Simulation summary

| Compound | Space group | System | measured | Method | Result |
|---|---|---|---|---|---|
| Mo4TiS8Se2 | Cm | sheet, N = 2 layers | - | rVV10 | energy of cleavage 0.50 J/m2 |
| AlGa3In4N8 | Cmm2 | substitutional carbon on the nitrogen site (next to 3 Ga and 1 In), site fraction 1/16 | - | PBEsol | computed largest Eg near the Fermi energy 0.345 eV; computed electronic gap between occupied and empty levels 0.000 eV |
| AlIn4Sb5 | I-4m2 | - | - | r2SCAN+rVV10 | orientationally averaged effective hole mass (harmonic average) 0.073 mₑ |
| La2Rh2Pd | P4/mbm | (100) surface, 7.4 Å film | - | r2SCAN | specific surface energy 1.17 J/m2 |
| Mg6Ca3SbP2As3 | P31m | - | - | HSE06 | formation energy per atom -1.03 eV/atom |
| Ge2Si5C5 | P3m1 | - | - | optPBE-vdW | density of electronic states g(E) within roughly 0.4 eV on either side of the Fermi level 0.108 states/eV per atom |
| kesterite CZTSe | - | substitutional chromium on the copper site (site 1 of 2), site fraction 1/8 | undoped Cu2ZnSnSe4 (I-4): band gap = 0.96 eV (300 K, direct, optical absorption) | N12-SX | computed largest Eg near the Fermi energy 0.388 eV; computed electronic gap between occupied and empty levels 0.042 eV; total spin moment per cell 4.998 μB; largest local magnetic moment (spin contribution) 3.901 μB |
| Ni2CoMgC | P4/mmm | - | - | HSE12s | density of electronic states g(E) within roughly 0.4 eV on either side of the Fermi level 0.337 states/eV per atom |